DFT results

Formula	System	Theory	Remark	Mean effective coordination number (ECoN) of Ti	Mean Ti–ligand bond length [Å]	Mean net atomic charge of Ti from Bader analysis [e]	Change in bond vectors far from the dopant atoms (mean) [Å]
a free-standing (101) film of 6 cation layers cut from tetragonal (P42/nmc) ZrO2	indexed on a 3.6 × 3.6 × 5.2 Å cell, bare, doped with 1 Ti for Zr per 45 Å² cell, dopants in the middle layers	r2SCAN+rVV10	not checked against measurements	4.1	1.893	2.31	0.07